Relaxed structures from a DFT study of Ni on In's site at the P core of the 30° Shockley partial in InP (F-43m)

They can include metastable forms and reference structures, such as a clean host or a free molecule. Learned potentials proposed many of the starting structures, and made any amorphous part.

The defect in the dipole's cell (In287NiP288, charge +1, net moment 2 μB), relaxed in r2SCAN:
576
Lattice="22.3452 -20.4671 0.9988 21.172 20.4671 -0.9253 0 0 16.707" pbc="T T T"
P 13.007 9.772 -0.403
P 27.515 9.786 -0.252
In 15.432 10.617 -0.278
In 29.908 10.659 -0.337
P 15.467 13.187 -0.26
P 17.888 6.38 -0.227
P 25.139 6.376 -0.188
In 20.303 7.222 -0.188
In 27.538 7.235 -0.245
P 20.284 9.779 -0.208
In 22.696 10.629 -0.2
P 22.706 13.185 -0.165
In 17.894 14.034 -0.18
In 25.114 14.04 -0.197
P 22.804 2.966 -0.1
In 17.945 3.824 -0.15
In 25.201 3.823 -0.122
P 17.968 16.598 -0.092
P 25.145 16.594 -0.116
In 20.398 17.467 -0.066
In 22.927 0.413 0.037
In 15.75 0.422 0.075
P 18.288 -3.826 0.213
In 20.692 -2.982 0.179
In 27.991 -2.996 0.252
In 13.524 -2.909 0.342
P 30.527 -7.243 0.399
P 32.971 -3.758 0.388
P 13.37 -0.353 0.37
In 11.179 -6.532 0.494
In 32.946 -6.353 0.492
P 11.238 -4.025 0.514
P 8.744 -7.271 0.622
In 6.368 -3.003 0.74
In 35.415 -2.972 0.83
P 6.442 -0.447 0.891
In 4.105 0.462 1.002
P 42.949 -0.438 1.085
In 40.558 0.43 1.14
P 35.648 -0.417 1.234
P 4.417 3.001 1.24
In 6.877 3.817 1.302
P 6.928 6.379 1.42
In 35.961 3.925 1.502
P 10.202 -0.51 1.649
P 35.976 6.461 1.551
In 9.373 7.177 1.615
P 11.871 2.665 1.674
P 33.547 3.154 1.719
In 31.139 7.301 1.707
P 31.133 9.839 1.732
In 11.796 10.647 1.666
In 14.215 3.735 1.831
P 14.221 6.321 1.76
P 28.759 6.397 1.836
In 16.639 7.191 1.849
P 16.644 9.762 1.819
In 26.315 10.644 1.843
In 28.799 3.846 1.903
P 21.522 6.376 1.907
In 23.929 7.229 1.9
P 23.909 9.785 1.885
In 19.063 10.617 1.878
P 19.092 13.181 1.911
P 26.324 13.199 1.876
In 21.509 14.039 1.93
P 19.176 2.973 1.957
P 26.418 2.968 1.97
In 21.582 3.82 1.977
P 21.572 16.6 2.019
In 23.989 17.468 1.996
P 31.309 -0.455 2.078
P 24.171 -0.444 2.124
In 19.324 0.423 2.144
In 26.562 0.417 2.096
In 33.545 0.675 2.141
In 21.949 -16.617 2.239
P 16.93 -0.425 2.193
Ni 12.201 0.431 2.183
P 19.532 -17.48 2.281
P 22.008 -14.06 2.33
In 24.429 -13.213 2.338
In 21.993 -6.39 2.344
P 21.925 -3.836 2.27
In 17.087 -2.972 2.307
In 24.335 -2.996 2.281
In 17.214 -13.171 2.39
P 24.446 -10.652 2.373
P 17.202 -10.624 2.424
In 19.614 -9.783 2.375
In 26.869 -9.815 2.419
P 26.857 -7.251 2.392
P 19.582 -7.231 2.361
P 14.696 -3.828 2.419
P 29.237 -3.844 2.372
In 31.659 -2.993 2.426
In 14.747 -6.374 2.45
In 29.279 -6.413 2.468
In 10.01 -2.982 2.478
P 31.729 -10.705 2.564
In 12.375 -9.798 2.566
P 12.357 -7.257 2.612
P 34.164 -7.235 2.605
In 7.555 -6.399 2.718
In 36.6 -6.422 2.819
P 7.608 -3.848 2.773
In 7.956 0.413 2.782
P 36.662 -3.851 2.901
In 39.113 -3.019 3.002
P 2.978 -0.439 3.094
In 0.591 0.436 3.146
P 39.364 -0.463 3.218
In 37.003 0.417 3.295
P 8.148 2.923 3.372
P 37.115 2.982 3.553
In 10.64 3.638 3.68
P 10.599 6.25 3.708
In 34.778 7.29 3.658
In 32.34 4.008 3.814
P 32.348 6.524 3.799
In 12.998 7.184 3.824
P 13.006 9.766 3.771
In 29.925 10.669 3.833
P 17.877 6.361 3.949
In 27.546 7.248 3.927
P 27.525 9.799 3.922
In 15.429 10.618 3.896
P 15.458 13.189 3.919
P 15.504 2.949 3.955
P 30.015 2.985 3.984
In 17.921 3.799 4.024
P 25.149 6.38 3.986
In 20.293 7.215 3.987
P 20.284 9.776 3.967
In 22.697 10.633 3.974
P 22.72 13.193 4.008
In 17.885 14.031 4.001
In 25.132 14.058 3.975
P 22.811 2.969 4.073
In 25.205 3.826 4.052
P 17.949 16.594 4.096
P 25.206 16.618 4.055
In 20.375 17.46 4.115
P 27.731 -0.46 4.221
P 13.097 -0.421 4.186
P 20.578 -0.436 4.216
In 15.55 0.393 4.206
In 22.969 0.418 4.207
In 30.092 0.423 4.162
P 23.135 -17.475 4.326
In 25.564 -16.618 4.334
In 18.346 -16.609 4.382
P 25.631 -14.059 4.431
In 20.808 -13.199 4.425
P 23.206 -7.242 4.44
P 18.314 -3.835 4.387
P 25.563 -3.849 4.389
In 20.711 -2.987 4.354
In 27.978 -3.008 4.434
P 18.394 -14.052 4.466
In 28.061 -13.223 4.497
P 28.09 -10.657 4.519
P 20.813 -10.643 4.462
In 16.003 -9.78 4.524
In 23.23 -9.799 4.458
P 15.972 -7.235 4.519
In 18.375 -6.384 4.453
In 25.625 -6.408 4.468
In 13.474 -2.924 4.485
P 13.602 -10.643 4.62
In 30.521 -9.823 4.632
P 30.529 -7.242 4.575
P 32.983 -3.761 4.564
In 32.95 -6.357 4.668
In 11.115 -6.33 4.67
P 11.062 -3.751 4.688
P 8.738 -7.25 4.797
In 6.455 -2.982 4.896
In 35.444 -3.008 4.992
P 6.766 -0.427 4.97
In 4.319 0.425 5.122
P 42.883 -0.445 5.277
In 40.503 0.435 5.348
In 33.547 0.668 5.326
P 35.786 -0.466 5.386
P 4.455 2.98 5.404
In 6.903 3.803 5.454
P 6.938 6.368 5.58
In 35.974 3.923 5.655
P 35.979 6.459 5.733
In 9.382 7.162 5.766
In 11.796 10.646 5.839
P 11.844 2.863 5.911
P 33.568 3.132 5.858
P 14.229 6.347 5.941
In 31.135 7.308 5.909
P 31.13 9.844 5.915
In 14.265 3.776 6.02
P 28.755 6.4 6.012
In 16.651 7.204 6.023
P 16.649 9.771 5.993
In 26.306 10.627 6.018
P 19.177 2.972 6.125
P 26.414 2.968 6.148
In 21.584 3.817 6.148
In 28.793 3.85 6.057
P 21.52 6.373 6.08
In 23.927 7.222 6.072
P 23.9 9.776 6.059
In 19.07 10.62 6.052
P 19.098 13.183 6.083
P 26.301 13.178 6.057
In 21.515 14.042 6.101
In 23.997 17.479 6.149
P 31.434 -0.41 6.228
P 21.581 16.602 6.183
P 16.931 -0.433 6.257
P 24.158 -0.446 6.321
In 19.327 0.42 6.265
In 26.544 0.417 6.304
In 21.937 -16.611 6.42
P 19.519 -17.476 6.463
P 22.003 -14.055 6.508
In 24.422 -13.201 6.516
P 24.445 -10.643 6.549
P 19.579 -7.231 6.547
In 21.991 -6.391 6.526
P 14.703 -3.847 6.536
P 21.923 -3.836 6.457
P 29.253 -3.83 6.546
In 17.09 -2.977 6.46
In 24.332 -2.998 6.463
In 12.141 0.354 6.471
In 17.216 -13.171 6.568
P 17.202 -10.624 6.61
In 19.614 -9.783 6.557
In 26.87 -9.807 6.598
P 26.863 -7.243 6.568
In 14.754 -6.394 6.606
In 29.287 -6.402 6.644
In 31.674 -2.957 6.592
P 31.734 -10.716 6.731
In 12.374 -9.806 6.7
P 12.357 -7.265 6.696
P 34.163 -7.237 6.783
In 7.53 -6.442 6.904
In 9.934 -3.093 6.914
In 36.596 -6.417 7.003
P 7.532 -3.9 6.993
P 36.648 -3.845 7.1
In 39.095 -3.003 7.187
P 3.013 -0.426 7.177
In 7.695 0.431 7.218
In 0.619 0.435 7.264
P 39.285 -0.441 7.424
In 36.908 0.478 7.531
P 8.095 2.954 7.576
P 9.952 -0.624 7.732
P 37.1 3.02 7.74
In 34.766 7.305 7.835
In 10.573 3.717 7.926
P 10.579 6.303 7.901
P 13.008 9.777 7.948
In 32.348 3.915 7.97
P 32.36 6.459 7.969
In 12.998 7.198 8.006
In 29.906 10.651 8.014
P 15.551 2.969 8.138
P 17.892 6.384 8.126
In 27.536 7.231 8.107
P 20.284 9.78 8.145
P 27.512 9.781 8.1
In 15.434 10.621 8.072
P 15.468 13.19 8.092
P 29.997 3.004 8.154
In 17.958 3.829 8.199
In 25.199 3.822 8.23
P 25.137 6.374 8.164
In 20.307 7.223 8.164
In 22.696 10.628 8.152
P 22.702 13.184 8.187
In 17.895 14.036 8.172
In 25.108 14.038 8.154
P 25.134 16.592 8.235
In 30.179 0.467 8.288
P 22.802 2.965 8.251
P 17.968 16.6 8.26
In 20.398 17.468 8.286
P 20.521 -0.431 8.394
P 27.801 -0.443 8.385
In 15.851 0.432 8.383
In 22.924 0.412 8.387
P 23.145 -17.476 8.491
In 25.574 -16.619 8.49
In 20.693 -2.981 8.531
P 13.511 -0.479 8.477
In 18.344 -16.603 8.566
P 25.636 -14.061 8.595
P 18.394 -14.047 8.648
In 20.808 -13.197 8.605
P 20.818 -10.641 8.641
In 23.234 -9.796 8.637
P 23.213 -7.238 8.619
In 18.359 -6.379 8.632
In 25.631 -6.401 8.645
P 18.289 -3.826 8.564
P 25.574 -3.841 8.565
In 27.99 -2.996 8.606
In 28.07 -13.233 8.663
P 28.093 -10.664 8.691
In 15.986 -9.776 8.704
P 15.95 -7.226 8.704
P 30.529 -7.247 8.749
P 32.971 -3.759 8.74
In 13.552 -3.027 8.652
P 13.574 -10.615 8.798
In 30.523 -9.83 8.8
In 11.178 -6.556 8.839
In 32.947 -6.354 8.844
P 11.228 -4.046 8.851
P 8.739 -7.279 8.973
In 6.355 -3.005 9.088
In 35.416 -2.973 9.183
P 6.4 -0.444 9.221
In 4.069 0.465 9.34
P 42.949 -0.437 9.436
In 40.558 0.43 9.493
P 35.648 -0.417 9.588
P 4.412 3 9.593
In 6.871 3.823 9.653
P 6.924 6.383 9.772
In 35.961 3.926 9.857
P 35.975 6.463 9.906
P 9.981 -0.637 9.977
In 9.367 7.187 9.964
In 11.797 10.651 10.018
P 11.893 2.919 10.068
P 33.547 3.155 10.073
P 14.244 6.377 10.116
In 31.139 7.299 10.061
P 31.132 9.837 10.086
In 14.302 3.817 10.194
P 28.758 6.396 10.19
In 16.665 7.223 10.203
P 16.654 9.785 10.173
P 23.904 9.78 10.238
In 19.073 10.629 10.231
In 26.309 10.633 10.197
P 26.308 13.185 10.229
P 19.179 2.975 10.311
P 26.416 2.967 10.323
In 21.586 3.821 10.33
In 28.798 3.844 10.256
P 21.522 6.376 10.261
In 23.929 7.225 10.254
P 19.094 13.19 10.265
In 21.511 14.044 10.284
In 23.986 17.47 10.349
P 31.31 -0.455 10.432
P 21.571 16.603 10.372
P 16.941 -0.423 10.544
P 24.163 -0.443 10.48
In 12.25 0.409 10.495
In 19.339 0.425 10.496
In 26.556 0.416 10.451
In 33.546 0.676 10.495
P 19.532 -17.48 10.634
In 21.948 -16.616 10.591
P 21.922 -3.833 10.626
In 24.332 -2.995 10.635
P 22.009 -14.059 10.683
In 17.213 -13.167 10.747
In 24.43 -13.212 10.69
P 24.447 -10.652 10.725
In 19.612 -9.781 10.73
P 26.858 -7.251 10.744
P 19.578 -7.228 10.718
In 21.99 -6.388 10.699
P 29.237 -3.846 10.724
In 17.096 -2.974 10.66
P 17.199 -10.618 10.784
In 26.87 -9.814 10.771
In 14.75 -6.388 10.808
In 29.281 -6.415 10.819
P 14.704 -3.837 10.775
In 9.97 -3.095 10.835
In 31.66 -2.993 10.779
P 31.729 -10.699 10.915
In 12.374 -9.802 10.92
P 12.355 -7.258 10.967
P 34.165 -7.233 10.958
In 7.537 -6.43 11.071
P 7.564 -3.883 11.128
In 36.601 -6.42 11.172
In 7.835 0.426 11.153
P 36.663 -3.85 11.254
In 39.114 -3.018 11.355
P 2.974 -0.438 11.449
In 0.587 0.435 11.5
P 39.367 -0.462 11.572
In 37.005 0.417 11.649
P 8.14 2.927 11.727
P 37.116 2.982 11.906
In 34.778 7.293 12.013
In 10.604 3.713 12.105
P 10.586 6.302 12.077
P 13.007 9.779 12.127
In 32.34 4.009 12.168
P 32.348 6.526 12.153
In 13.001 7.2 12.188
In 29.925 10.666 12.189
P 15.523 2.97 12.323
P 30.015 2.985 12.337
P 17.886 6.374 12.305
P 25.149 6.379 12.341
In 20.301 7.221 12.343
In 27.546 7.246 12.282
P 20.287 9.781 12.321
P 27.525 9.797 12.277
In 15.431 10.626 12.253
In 22.699 10.634 12.329
P 15.46 13.196 12.274
In 25.129 14.056 12.332
P 22.81 2.969 12.428
In 17.943 3.814 12.383
In 25.205 3.825 12.406
P 22.719 13.194 12.363
In 17.887 14.035 12.356
P 25.198 16.616 12.41
In 30.091 0.424 12.514
P 17.951 16.597 12.451
In 20.377 17.461 12.471
P 27.73 -0.46 12.574
P 20.565 -0.432 12.585
In 15.651 0.423 12.598
In 22.961 0.418 12.566
P 23.132 -17.475 12.678
In 18.347 -16.609 12.735
In 25.559 -16.616 12.687
P 18.309 -3.83 12.747
P 25.562 -3.849 12.742
In 20.71 -2.983 12.711
P 13.216 -0.42 12.742
P 18.395 -14.052 12.82
P 25.63 -14.058 12.784
In 20.809 -13.199 12.778
P 20.814 -10.642 12.815
In 23.231 -9.799 12.811
P 23.207 -7.241 12.793
In 18.371 -6.381 12.811
In 25.626 -6.408 12.822
In 13.476 -2.966 12.845
In 27.979 -3.009 12.787
In 28.06 -13.22 12.852
P 28.09 -10.654 12.872
In 15.999 -9.769 12.886
P 15.964 -7.22 12.892
P 30.53 -7.24 12.928
P 32.984 -3.76 12.918
P 13.601 -10.639 12.977
In 30.521 -9.82 12.986
In 32.951 -6.356 13.022
In 11.114 -6.338 13.029
P 11.057 -3.753 13.052
P 8.736 -7.253 13.151
In 6.446 -2.995 13.26
In 35.445 -3.008 13.346
P 6.748 -0.437 13.352
In 4.305 0.425 13.486
P 42.888 -0.444 13.637
P 35.787 -0.466 13.739
In 40.507 0.434 13.704
In 33.548 0.669 13.679
P 4.448 2.98 13.757
In 6.893 3.806 13.816
P 6.935 6.372 13.935
In 35.974 3.923 14.008
P 35.979 6.46 14.087
In 9.372 7.181 14.144
P 33.569 3.132 14.211
In 11.796 10.65 14.198
P 11.838 2.885 14.278
P 14.229 6.355 14.298
In 31.136 7.31 14.263
P 16.65 9.774 14.348
P 31.132 9.847 14.271
In 14.263 3.786 14.388
In 28.794 3.851 14.411
P 21.522 6.374 14.437
P 28.756 6.402 14.367
In 16.652 7.209 14.38
In 23.929 7.224 14.427
P 23.903 9.778 14.414
In 19.071 10.622 14.407
In 26.308 10.63 14.373
P 19.099 13.184 14.438
P 26.305 13.181 14.412
P 19.18 2.974 14.487
P 26.414 2.968 14.502
In 21.587 3.819 14.506
In 21.516 14.043 14.457
P 21.583 16.603 14.539
In 23.999 17.479 14.51
P 31.435 -0.41 14.581
In 19.321 0.424 14.647
P 16.92 -0.427 14.674
P 24.157 -0.445 14.676
In 26.544 0.417 14.657
P 19.52 -17.477 14.816
In 21.938 -16.612 14.774
P 21.923 -3.836 14.811
In 17.083 -2.975 14.821
In 24.333 -2.998 14.817
P 22.004 -14.056 14.861
In 17.216 -13.17 14.921
In 24.423 -13.202 14.871
P 24.447 -10.644 14.902
In 19.615 -9.782 14.91
P 19.58 -7.23 14.901
P 26.864 -7.243 14.921
In 21.992 -6.391 14.879
P 14.683 -3.804 14.934
P 29.254 -3.83 14.898
In 31.675 -2.957 14.945
P 17.203 -10.622 14.964
In 26.871 -9.807 14.953
In 14.745 -6.36 14.98
In 29.288 -6.401 14.997
In 12.133 0.412 14.978
P 31.73 -10.702 15.092
In 12.375 -9.798 15.057
P 12.356 -7.256 15.059
P 34.164 -7.234 15.139
In 7.535 -6.438 15.26
P 7.543 -3.896 15.349
In 9.943 -3.069 15.293
In 36.597 -6.416 15.359
P 36.649 -3.843 15.455
In 39.095 -3.003 15.543
P 3.024 -0.427 15.55
In 0.628 0.434 15.626
In 7.707 0.446 15.589
P 39.285 -0.441 15.778
In 36.909 0.478 15.885
P 8.101 2.966 15.925
P 9.959 -0.6 16.11
P 37.1 3.02 16.093
In 34.766 7.306 16.188
In 10.592 3.699 16.34
In 32.349 3.916 16.324
P 10.576 6.293 16.259
P 32.361 6.46 16.323
In 12.991 7.191 16.369
P 15.542 2.967 16.494
P 29.998 3.005 16.508
In 30.18 0.468 16.64
P 27.803 -0.443 16.737
P 23.145 -17.476 16.846
In 25.574 -16.62 16.848
P 20.527 -0.432 16.758
In 18.345 -16.605 16.919
P 25.575 -3.842 16.918
P 25.636 -14.062 16.95
P 18.395 -14.05 16.999
In 20.809 -13.198 16.958
In 28.069 -13.234 17.022
P 28.092 -10.665 17.047
P 20.819 -10.642 16.993
In 23.235 -9.797 16.99
P 23.215 -7.24 16.97
In 18.36 -6.378 16.986
In 25.632 -6.402 16.998
In 15.986 -9.772 17.056
P 15.951 -7.221 17.058
P 13.575 -10.614 17.152
In 30.52 -9.825 17.162
